C22H20CuN4O6 (space group P-1), (001) surface, ending in H (out of CH) over O, H, CN (out of C2N), C, H, C, C (out of C2N), H, C (out of CH) and H by r2SCAN+rVV10 => azimuthally averaged tensile surface stress 0.1 N/m
As2S0.75Se2.25 (space group P21/c, no. 14), configurationally random alloy by r2SCAN+rVV10 => average arsenic–sulfur nearest-neighbour (NN) separation 2.29 Å, average arsenic–selenium nearest-neighbour (NN) separation 2.42 Å
Al6NaRb2F21 (space group C2, no. 5), aluminum antisite on the sodium site (Al_Na), in the growth environment that most promotes this defect by r2SCAN with HSE06 band edges (remark: further charges may be stable; By its imaginary polar vibration the perfect crystal would distort at 0 K, and these numbers are for the undistorted form) => formation energy (EF = Eg/2) -2.58 eV
ordered Cu3Ta0.5Nb0.5Se4 (space group F-43m, no. 216), substitutional nickel on the niobium site (Ni_Nb) by HSE06 => transition level ε(+/0) measured from the VBM 0.08 eV, transition level ε(+/0) measured down from the CBM 2.22 eV, transition level ε(0/-) measured from the VBM 0.96 eV, transition level ε(0/-) measured down from the CBM 1.34 eV, transition level ε(-/2-) measured from the VBM 1.76 eV, transition level ε(-/2-) measured down from the CBM 0.54 eV
barium orthogermanate (space group P21/c, no. 14), (011) facet, terminated by 2 O, with Ba beneath by r2SCAN => occupied surface-state level above the bulk VBM 0.48 eV, depth of empty surface states below the conduction band minimum 1.09 eV, azimuthally averaged tensile surface stress 0.2 N/m
wurtzite ZnO (space group P63mc), Sn on Zn's site by HSE06 => total magnetic moment in charge state +2 0 Bohr magnetons, total magnetic moment in charge state +1 1 Bohr magnetons
TiO (space group P-62m), (10-10) surface, ending in half a plane of TiO over Ti by r2SCAN => outward relaxation of surface O atoms relative to the slab center -0.10 Å, outward relaxation of surface Ti atoms relative to the slab center -0.14 Å
NbBaF7 (space group P21/m, no. 11), (10-1) facet, F-terminated, with 2 F beneath, from the bulk band edges by r2SCAN => electron affinity (EA) 4.24 eV
Ba2UO10P2 (space group C2/m, no. 12), (20-1) facet, Ba-terminated, with O beneath by r2SCAN => azimuthally averaged tensile surface stress -0.2 N/m
Ca2NiPtO6 (space group C2/m) by r2SCAN => E_f -1.75 eV/atom
rock-salt calcium sulphide, substitutional nitrogen on the sulfur site (N_S) by r2SCAN with HSE06 band edges (remark: further charges may be stable) => emission linewidth at 300 K for electron capture by the 0 charge state 0.49 eV
Sr3Te2S (space group I4/mmm, no. 139), strontium vacancy (V_Sr), site 2a: 0 0 0 by r2SCAN+rVV10 with HSE06 band edges => zero-phonon line for electron capture in charge state -1 1.82 eV, Franck-Condon shift dFC for capture of an electron by a center of charge -1 0.46 eV, average phonon energy for electron capture in charge state -1 16 meV, lower bound on the Huang–Rhys factor S for electron capture in charge state -1 27.7, classical ΔEb for nonradiative electron capture at charge -1 1.02 eV, Eem (radiative e⁻ capture, initial charge -1) 1.37 eV
Ca2Fe3O8 (space group P-1), (010) surface, ending in O over O and Fe by r2SCAN+U => outward relaxation of surface O atoms relative to the slab center -0.13 Å
two-layer pseudowollastonite (calcium metasilicate) (space group C2/c, no. 15), native oxygen interstitial (O_i) by r2SCAN with HSE06 band edges => zero-phonon line for electron capture in charge state 0 3.52 eV, Franck-Condon shift dFC for capture of an electron by a center of charge 0 4.14 eV
ordered Hf0.5Zr0.5O2 (space group Pc, no. 7), substitutional strontium on the hafnium site neighboring substitutional strontium on the hafnium site (Sr_Hf–Sr_Hf), ordered alloy by PBE0 (remark: the host may rearrange around Sr_Hf–Sr_Hf(0)) => transition level ε(0/2-) measured from the VBM 1.79 eV
Sn0.619S0.381O2 (space group P42/mnm, no. 136), configurationally random alloy by r2SCAN (remark: The cell didn't keep the structure that is given, since its atoms moved up to 1.0 Å from their sites, so its values are those of a distorted form; Its mixing energy is beyond any such alloy's, so the calculation probably failed) => ΔH_mix -286.5 meV/atom, Ω (regular solution model) -3.645 eV per shared site, theoretical density 5.09 g cm⁻³, unit-cell volume increase over the Vegard value 12.2 %